{"formula": "trigonal TaHf₂Se₃Te₃", "sg": "P3m1, #156", "xc": "HSE06+D3(BJ)", "density of states within about 0.2 eV of the Fermi level [states/eV per atom]": 0.330}
{"formula": "hexagonal ZnCdMgS₃", "sg": "P6₃mc, #186", "xc": "PET-OMAD-S (machine-learned potential)", "shear modulus (Hill average) [GPa]": 20.49, "Young's modulus (Hill average) [GPa]": 55.38, "elastic constant C11 [GPa]": 89.73, "elastic constant C12 [GPa]": 50.32, "elastic constant C13 [GPa]": 41.96, "elastic constant C33 [GPa]": 111.9}